| Formula | System | Method | Remark | Result |
|---|---|---|---|---|
| reaction chd* → cyclo[CH2CHCHCHCHCH]* + H* on Ir(111) precovered with 1.9 (Cp) per nm² | 1.61 nm² cell, chd: 1,3-cyclohexadiene | harmonic transition-state theory on RPBE//rev-vdW-DF2 | the layer has a lower arrangement that the search missed; any barrier to entering the layer is left out; may be too fast, as any rise to the separated fragments isn't counted | log10 of the reactive sticking probability at 300 °C, assuming no blocking by the layer -10.3 |
| the reaction MoH2(EtCp)2* → MoH(EtCp)2* + H* on Mo(110) precovered with 9.1 H per nm² | 1.75 nm² cell | harmonic transition-state theory on rev-vdW-DF2 | this method missed its lab check on clean surfaces' barriers; may be too fast, as any rise to the separated fragments isn't counted | log10 of the reactive sticking probability at 300 °C, assuming no blocking by the layer 0.0 |
| the reaction CH3CH2OH* → CH3CH2O* + H* on Ru(0001) precovered with 4.9 C2H5 per nm² | 1.02 nm² cell | harmonic transition-state theory on r2SCAN+rVV10//rev-vdW-DF2 | the same calculation in rev-vdW-DF2 missed its lab check on clean surfaces' barriers; the layer has a lower arrangement that the search missed; the layer rearranges into a lower form than its reference; the search may have missed a lower arrangement of the layer; any barrier to entering the layer is left out | log10 of the reactive sticking probability at 300 °C, assuming no blocking by the layer -0.6 |
| reaction Rh(acac)(cod)* → Rh(cyclo[CH2CH2CHCHCH2CHCHCH])(acac)* + H* on Rh(211) precovered with 11.2 H per nm² | 1.78 nm² cell, acac: acetylacetonate, cod: 1,5-cyclooctadiene | harmonic transition-state theory on RPBE//rev-vdW-DF2 | any barrier to entering the layer is left out; may be too fast, as any rise to the separated fragments isn't counted | log10 of the reactive sticking probability at 300 °C, assuming no blocking by the layer -23.5 |
| reaction SiH3N(CH3)2* → SiH2N(CH3)2* + H* on Ru/Si-terminated CsCl-type RuSi(110) precovered with 7.2 Cl per nm² | 0.97 nm² cell | harmonic transition-state theory on rev-vdW-DF2 | this method missed its lab check on clean surfaces' barriers; the barrier may be too high, as the path starts above the reactants' lowest state; the surface itself rearranges; the layer rearranges into a higher form than its reference, and a lower one may exist; may be too fast, as any rise to the separated fragments isn't counted | log10 of the reactive sticking probability at 300 °C, assuming no blocking by the layer 0.0 |
| MoO2Cl2* dissociation to MoOCl2* + O* on the (112) face of Si-terminated tetragonal MoSi2 carrying 6.5 CH3 per nm² | 1.24 nm² cell | harmonic transition-state theory on RPBE//rev-vdW-DF2 | the layer has a lower arrangement that the search missed; the surface itself rearranges; the layer rearranges into a higher form than its reference, and a lower one may exist; may include a further rebuilding of the surface; may be too fast, as any rise to the separated fragments isn't counted | log10 of the reactive sticking probability at 300 °C, assuming no blocking by the layer -11.5 |
| the reaction SiH2I2* → SiHI2* + H* on Co/Si-terminated CoSi(100) precovered with 0.6 iPr-dad per nm² | 1.56 nm² cell, iPr-dad: 1,4-diisopropyl-1,4-diazabutadiene | harmonic transition-state theory on optB88-vdW//rev-vdW-DF2 | the same calculation in rev-vdW-DF2 missed its lab check on clean surfaces' barriers | log10 of the reactive sticking probability at 300 °C, assuming no blocking by the layer 0.0 |
| reaction NiCp(NO)* → Ni(Cp)* + NO* on Ni-terminated δ-Ni2Si(100) (axes b < a < c) precovered with 13.4 Si per nm² | 1.05 nm² cell | harmonic transition-state theory on RPBE//rev-vdW-DF2 | may be too fast, as any rise to the separated fragments isn't counted | log10 of the reaction probability per incident gas molecule at 300 °C -0.2 |